First-principles data

InGaZnO<sub>4</sub> in the amorphous phase, O atom (bonded to 1 In, 1 Ga and 2 Zn; 2.91 Å from the defect) at an O vacancy (charge 0; the missing O was bonded to 2 In, 1 Ga and 1 Zn; nearest metals In at 2.0 Å, In at 2.1 Å, Ga at 2.4 Å, Zn at 2.4 Å and In at 3.2 Å)
functional: r2SCAN
remark: not checked against measurements; a learned potential made the glass; with the core hole its sign may differ
initial-state O 1s binding-energy shift (relative to its element's mean in the defect-free film): -0.20 eV
initial-state O 1s binding-energy shift (relative to the same atom without the defect): 0.12 eV